First-principles data

When S on O's site near the interface of amorphous Al2O3 on monolayer MoS2 (3.6 Å into the amorphous Al2O3 from interface 1, at a site bonded to 3 Al) is calculated with TASK (remark: one site in one model; shallow levels aren't counted; includes a wider rearrangement of the stack), the equilibrium charge state at EF = E_VBM of monolayer MoS2 is 2 e and the q_stable (EF = E_CBM of monolayer MoS2) is 0.00 e.
When a Mo vacancy near the interface of amorphous SiO2 on monolayer MoS2 (3.1 Å into the monolayer MoS2 from interface 2, at a site bonded to 6 S) is calculated with HSE06+D3(BJ) (remark: one site in one model; shallow levels aren't counted; includes a wider rearrangement of the stack; the carrier is trapped on other atoms nearby), the equilibrium charge state at EF = E_VBM of monolayer MoS2 is 1 e and the q_stable (EF = E_CBM of monolayer MoS2) is -2 e.
When an S vacancy with added F near the interface of h-BN on monolayer MoS2 (1.5 Å into the monolayer MoS2 from interface 1) is calculated with TASK (remark: one site in one model; shallow levels aren't counted; includes a wider rearrangement of the stack), the equilibrium charge state at EF = E_VBM of monolayer MoS2 is 1 e and the q_stable (EF = E_CBM of monolayer MoS2) is 0.00 e.